UNi4Al [F-43m] / DFT-PBEsol / density of states within about 0.2 eV of the Fermi level: 1.404 states/eV per atom
Zr2Al3 [Cmcm] / optB86b-vdW / density of states within about 0.2 eV of the Fermi level: 0.384 states/eV per atom
LaTiNi2Ge2 [No. 164] / SCAN / density of states within about 0.2 eV of the Fermi level: 0.597 states/eV per atom
ZrB [Pnma] / DFT (LDA) / density of states within about 0.2 eV of the Fermi level: 0.669 states/eV per atom
FePd2Ag [No. 123] / PBEsol+SOC / density of states within about 0.2 eV of the Fermi level: 0.721 states/eV per atom / largest spin moment on one atom: 2.969 μB / largest orbital moment on one atom, in size: 0.066 μB
PbRhO3 [P63/mmc] / vdW-DF2 / density of states within about 0.2 eV of the Fermi level: 0.697 states/eV per atom
Co7Sn [No. 225], constrained to the Pd7Sn lattice / optB88-vdW+SOC / density of states within about 0.2 eV of the Fermi level: 1.759 states/eV per atom / largest spin moment on one atom: 1.891 μB / largest orbital moment on one atom, in size: 0.127 μB
TiNb2In [No. 131] / PBEsol+SOC / density of states within about 0.2 eV of the Fermi level: 1.447 states/eV per atom
PtNi3Si2 [No. 187], under 4.5 GPa / WC / density of states within about 0.2 eV of the Fermi level: 0.549 states/eV per atom
Ir7Cd [No. 225] / hybrid DFT (HSE06) (remark: doubtful) / density of states within about 0.2 eV of the Fermi level: 0.538 states/eV per atom
U2NiAgSn2 [No. 187] / hybrid DFT (HSE06) / density of states within about 0.2 eV of the Fermi level: 0.431 states/eV per atom / spin polarisation near the Fermi level: 26.97 % / largest spin moment on one atom: 2.137 μB
β-Pt2Si, [0001], [1-100] shear strain component = +2.25% / DFT (r2SCAN) / density of states within about 0.2 eV of the Fermi level: 0.199 states/eV per atom / energy relative to the unstrained cell: 2.197 meV/atom / shear stress: 2.136 GPa
HgSnZn2Te4 [C2/m] / DFT (LDA) / density of states within about 0.2 eV of the Fermi level: 0.215 states/eV per atom
Hf2ZnAl [No. 47] / r2SCAN+D3(BJ)-ATM+SOC / density of states within about 0.2 eV of the Fermi level: 0.660 states/eV per atom / mean Fermi velocity: 3.522 10⁵ m/s
W5Nb [No. 123] / DFT (r2SCAN) / density of states within about 0.2 eV of the Fermi level: 0.393 states/eV per atom
Pb2CrWO6 [No. 225], uniaxial ε_[110] = +1.6%, ε_⊥ = 0 / DFT (r2SCAN) / density of states within about 0.2 eV of the Fermi level: 0.225 states/eV per atom / spin polarisation near the Fermi level: -99.84 % / largest spin moment on one atom: 2.592 μB / energy relative to the unstrained cell: 2.462 meV/atom / uniaxial stress, positive in tension: 4.411 GPa